{"formula": "clean bixbyite In2O3(111) surface", "case": "surface O atom (bonded to Mo of the adsorbate; 3.4 Å above the adsorbate-free surface's top heavy atom) beside reacted MoF6 (split into F5MoO (with O from the slab, on In) and F (on In)), coverage 0.56 per nm²", "xc": "r²SCAN+rVV10", "remark": "other products may be lower", "d(O–Mo_ads) [Å]": 1.66}